Simulation summary

[r²SCAN on HSE06 geometries] BN [F-43m], Fe on B's site, charge 0, spin 5/2, about Td symmetry, nucleus: B with 4 N at 1.54 to 1.57 Å, 5.13 Å from the atom with the most spin, mean of 12 alike: ¹¹B nuclear quadrupole coupling eQV_zz/h = 0.12 MHz, net spin within the atom's Voronoi cell = 0.002 electrons